{"formula": "CsMo2O13P3", "sg": "P2_1", "xc": "r2SCAN+U", "electrons per atom (filled shells, Cs 5p)": 6.0, "band centre from the valence band top (filled shells, Cs 5p) [eV]": -6.89, "electrons per atom (filled shells, Mo 4d)": 3.5, "band centre from the valence band top (filled shells, Mo 4d) [eV]": -4.76, "electrons per atom (filled shells, P 3p)": 1.1, "band centre from the valence band top (filled shells, P 3p) [eV]": -6.50}